DFT results

When Li4MnO6Pt [C2] is calculated with r²SCAN+U, the size of the spin moment per manganese atom with spin-orbit interaction included is 2.66 Bohr magnetons and the total spin magnetic moment with spin-orbit coupling is 3.00 μB per formula unit.
We ran r²SCAN+rVV10 on S2Te [C2] and found that its bulk modulus is 19 GPa.